Within PBEsol, Sc_Ti in ZrTiPd [I4mm, #107] (1 of 9 replaced) is found to have a density of states within about 0.4 eV of the Fermi level of 0.814 states/eV per atom. Within HSE06, Ba substituting for K in KTiF2Cl2 [P4/mmm] (1 in 4) is found to have a density of states within about 0.4 eV of the Fermi level of 0.138 states/eV per atom, a spin polarisation near the Fermi level of 100 %, a net spin moment of the cell of 5 μB and a largest spin moment on one atom of 0.955 μB. Within HISS, V_Te× (site 1 of 2) in Y8SiBi3Te4 [R-3m, #166] (periodic cell with 32 atoms) is found to have a density of states within about 0.4 eV of the Fermi level of 0.363 states/eV per atom. V_Sr× (13-fold site) in Sr4Zn [I4/mmm, #139] (periodic cell with 25 atoms) was studied in HSE12s, where its density of states within about 0.4 eV of the Fermi level equals 1.034 states/eV per atom. Within PBEsol, Ni7Li3Cu2 [Pmm2] is found to have a density of states within about 0.4 eV of the Fermi level of 1.012 states/eV per atom, a spin polarisation near the Fermi level of -32.10 %, a largest spin moment on one atom of 0.434 μB and an energy of mixing from Ni7Cu5 and Ni7Li5 in the Pmm2 structure of -22.26 meV/atom. Ru4Ta3NbC6 [P1, #1] was studied in PBEsol, where its density of states within about 0.4 eV of the Fermi level equals 0.393 states/eV per atom and its energy of mixing from Ru2Ta2C3 and Ru2Nb2C3 in the C2/m structure equals -0.615 meV/atom. V_Mo× (site 1 of 2) in ZrWMo2S8 [P3m1, #156] (periodic cell with 36 atoms) was studied in HSE06 (remark: doubtful: the cells may differ in a second way, such as a distortion that only some of them made, so their differences needn't come from the stated change), where its density of states within about 0.4 eV of the Fermi level equals 0.093 states/eV per atom. Ti2NiAl3 [P63/mmc, #194] was studied in r2SCAN, where its density of states within about 0.4 eV of the Fermi level equals 0.547 states/eV per atom, its spin polarisation near the Fermi level equals -22.78 % and its largest spin moment on one atom equals 1.024 μB. Within HSE06+D3(BJ), TaMo3Se7Cl [P1, #1] (intermediate defect pair) is found to have a density of states within about 0.4 eV of the Fermi level of 0.336 states/eV per atom. Ta substituting for Nb (site 2 of 2) in Nb2C [Pnma] (1 in 16) was studied in HSE06, where its density of states within about 0.4 eV of the Fermi level equals 0.219 states/eV per atom. Within r2SCAN-L, V_Se× (site 1 of 5) in HfTi4Se5Te5 [P3m1, #156] (periodic cell with 45 atoms) is found to have a density of states within about 0.4 eV of the Fermi level of 0.533 states/eV per atom. Cu5Ge [Cmmm, #65] was studied in r2SCAN+rVV10, where its density of states within about 0.4 eV of the Fermi level equals 0.307 states/eV per atom. Ga_Al (site 2 of 2) in Ti5Ru8Al3 [P2/m, #10] (1 of 6 replaced) was studied in HSE06, where its density of states within about 0.4 eV of the Fermi level equals 0.277 states/eV per atom. Within mBEEF, V_Sb× in Ni2SnSb [P-6m2, #187] (periodic cell with 32 atoms) is found to have a density of states within about 0.4 eV of the Fermi level of 0.508 states/eV per atom. Nb2Co12P7 [P-6, #174] was studied in PBEsol, where its density of states within about 0.4 eV of the Fermi level equals 0.913 states/eV per atom, its spin polarisation near the Fermi level equals -13.77 % and its largest spin moment on one atom equals 0.580 μB. Within rev-vdW-DF2, F_B in Mg2Ir5B2As [P4/mbm, #127] (1 of 12 replaced) is found to have a density of states within about 0.4 eV of the Fermi level of 0.310 states/eV per atom. Ta2WSn [Ama2, #40] was studied in WC, where its density of states within about 0.4 eV of the Fermi level equals 0.526 states/eV per atom and its energy of mixing from W3Sn and Ta3Sn in the Pm-3n structure equals -77.88 meV/atom. Within PBEsol, Na substituting for Pt in PtCu3 [Pm-3m] (12.5% Na) is found to have a density of states within about 0.4 eV of the Fermi level of 0.404 states/eV per atom. Cd substituting for Zn in CaZnAl [C2/m] (1 in 12) was studied in r2SCAN, where its density of states within about 0.4 eV of the Fermi level equals 0.432 states/eV per atom. NiAuTe4 [P2/m] was studied in BEEF-vdW, where its density of states within about 0.4 eV of the Fermi level equals 0.539 states/eV per atom. Ta substituting for Nb (site 2 of 2) in Nb2W2S5Te3 [P3m1] (1 in 6) was studied in rVV10, where its density of states within about 0.4 eV of the Fermi level equals 0.504 states/eV per atom. Within TM, He_i× in Ru5Rh7 [P2/m, #10] (periodic cell with 24 atoms) is found to have a density of states within about 0.4 eV of the Fermi level of 1.037 states/eV per atom. AuCu3Al2 [I41/amd, #141] was studied in BLYP, where its density of states within about 0.4 eV of the Fermi level equals 0.224 states/eV per atom. Within HSE06, Pb_Mo in MoNi7 [Fm-3m, #225] (1 of 4 replaced) is found to have a density of states within about 0.4 eV of the Fermi level of 0.443 states/eV per atom, a spin polarisation near the Fermi level of 28.56 %, a net spin moment of the cell of 19.47 μB and a largest spin moment on one atom of 1.212 μB.